Calculated properties

crystal & space group & case & functional & remark & result \\
\hline
NbV$_{2}$C$_{2}$ & R-3m & (11-20) slab, 6.0 Å film & PBEsol & - & surface energy 3.5 J/m2 \\
Ti$_{5}$GeSb$_{2}$ & I4/mcm & (101) slab, 9.2 Å film & r2SCAN+D3(BJ)-ATM & - & electronic DOS in a window of about ±0.2 eV centered on the Fermi energy 1.036 states/eV per atom \\
PdHg & P2$_{1}$3 & (001) slab, 5.2 Å film & PBEsol & - & surface energy 0.9 J/m2 \\
MoPd$_{2}$ & Cmcm & (100) slab, 4.1 Å film & r2SCAN & - & work function 5.2 eV \\
Ca$_{2}$Al$_{2}$O$_{5}$ & Ima2 & Nb$_\text{Ca}$ center, 1 in 8 & BEEF-vdW & - & net spin magnetization integrated over the cell 3 μB; largest single-site spin moment (m$_{max}$) 2.024 μB \\
CaNbO$_{3}$ & Pnma & - & r2SCAN & - & mean atomic volume 12 Å³/atom \\
EuHgSnS$_{4}$ & Ama2 & Ga$_\text{Hg}$ center, 1 in 4 & r2SCAN & - & electronic DOS in a window of about ±0.4 eV centered on the Fermi energy 0.911 states/eV per atom; spin polarization near the Fermi level 94.36 %; net spin magnetization integrated over the cell 27 μB; largest single-site spin moment (m$_{max}$) 6.793 μB \\
Y2RhAl4Ge2 & I4/mmm & (100) surface, 6.2 Å film & r2SCAN & - & electronic DOS in a window of about ±0.2 eV centered on the Fermi energy 0.450 states/eV per atom \\
gamma-InSe & R3m & Re substituting for In (site 2 of 2), 1 in 14 & PBEsol & doubtful: it includes the strain energy of another functional's geometry & energy of substitution 4.2 eV \\
Pd$_{4}$Ag & Immm & (001) slab, 13.8 Å film & HSE06 & - & work function 5.1 eV \\
In8As7Sb & P-4m2 & neutral As-on-In antisite (next to 3 As and 1 Sb), 32-atom cell & LAK & - & theoretical largest eigenvalue gap in the neighborhood of the Fermi level 0.468 eV; theoretical energy gap between occupied and unoccupied states 0.468 eV \\
RbAlSbH & R3m & - & LDA & doubtful & orientationally averaged effective hole mass (harmonic average) 0.282 m_0 \\
PbZnTe$_{2}$ & P3m1 & freestanding sheet, 2 layers & TASK & doubtful & valence band maximum below the vacuum level 5.5 eV \\
Cd2Zn2S3Te & R3m & (11-20) surface, 10.1 Å film & HSE06 & - & valence band maximum below the vacuum level 5.8 eV \\
Nb$_{2}$NiGe$_{2}$ & C2/m & - & PET-OMat-S (machine-learned potential) & - & mean atomic volume 15 Å³/atom \\
Nb$_{4}$GaC$_{3}$ & P6$_{3}$/mmc & - & r2SCAN+SOC & - & electronic DOS in a window of about ±0.4 eV centered on the Fermi energy 0.294 states/eV per atom \\
Mg2CdHgSe4 & P3m1 & (11-20) surface, 6.4 Å film & LDA & - & valence band maximum below the vacuum level 6.0 eV \\
Mg$_{5}$Pt$_{6}$Ni & Immm & B$_\text{i}$[0] center, 36-atom cell, from the pure elements & r2SCAN & - & formation energy -0.4 eV \\
GdPdIn & P-62m & (10-10) slab, 19.7 Å film & PBEsol & - & average nearest-neighbour interatomic distance 2.835 angstrom; slab thickness d between the centres of the outermost atoms 18.05 angstrom; smallest interatomic separation 2.747 angstrom \\
PtAu4Ag4 & I4/mmm & - & HSE06 & - & theoretical energy gap 0.0 eV \\
YSc$_{4}$In$_{3}$N$_{8}$ & P2/m & C$_\text{N}$ center (next to 4 In and 2 Sc), 1 in 16 & PBEsol & doubtful & net spin magnetization integrated over the cell 0.463 μB; largest single-site spin moment (m$_{max}$) 0.146 μB \\
rutile MgF2 & P42/mnm & (001) surface, 13.8 Å film & PBEsol & - & surface energy 1.0 J/m2 \\
Sr$_{3}$HfFe$_{2}$O$_{9}$ & P-3m1 & Ru$_\text{Fe}$ center, 1 in 6 & r2SCAN & - & a 5.580 angstrom; cell length c 6.851 angstrom; average distance from the impurity site to the 6 nearest atoms 1.937 angstrom; volume change per atom 1.880 % \\
CoNi2Al2 & - & (10-11) film, about 9 Å thick (on the ordered crystal's own axes), with In for the outermost Al & HSE06 & - & theoretical energy gap 0.0 eV \\
Cd$_{8}$Se$_{5}$Te$_{3}$ & Pm & Sb$_\text{Se}$ center (site 1 of 5), 1 in 10 & PBEsol & - & energy of substitution 2.1 eV \\
InGaS$_{2}$ & C2/c & - & r2SCAN & - & smallest interatomic separation 2.284 angstrom \\
SrHgAs$_{2}$O$_{7}$ & P-1 & N$_\text{O}$ center (site 4 of 7), 1 in 28 & r2SCAN & - & net spin magnetization integrated over the cell 1 μB; largest single-site spin moment (m$_{max}$) 0.633 μB \\
ScTiNi & P-62m & vanadium at the Ti position, 1 in 9 & BEEF-vdW & doubtful: it includes the strain energy of another functional's geometry & energy of substitution 0.5 eV \\
BaMgCu$_{2}$ & R-3m & Pb$_\text{Mg}$ center, 1 in 8 & r2SCAN & - & a 4.547 angstrom; cell length c 16.76 angstrom; average distance from the impurity site to the 6 nearest atoms 2.721 angstrom; volume change per atom 0.680 % \\
FeCo$_{4}$Ga$_{3}$ & P4/mmm & Va$_\text{Ga}$[0] center (8-fold site), 32-atom cell & PBEsol & doubtful & net spin magnetization integrated over the cell 19.38 μB \\
Hf2Zr2SnS10 & P-1 & neutral S vacancy (next to 2 Hf and 1 Zr), 30-atom cell, from the pure elements & BEEF-vdW & doubtful: it includes the strain energy of another functional's geometry & formation energy 2.9 eV \\
MgBe$_{2}$N$_{2}$ & P-3m1 & (10-11) slab, 13.6 Å film & HSE06 & - & average nearest-neighbour interatomic distance 1.825 angstrom; slab thickness d between the centres of the outermost atoms 12.21 angstrom; smallest interatomic separation 1.679 angstrom \\